First-principles data

Crystal, Space group, Method, Result
Sb3O4F, P21/c, r2SCAN meta-GGA, elastic constant (C11) 70.1 GPa; elastic constant (C12) 16.2 GPa; elastic constant (C13) 6.5 GPa; elastic constant (C22) 33.6 GPa; elastic constant (C23) 11.9 GPa; elastic constant (C33) 57.2 GPa
K2LiCdF6, Fm-3m, r2SCAN meta-GGA, interband ε2 (3 eV) 0.63; interband ε2 (5 eV) 0.00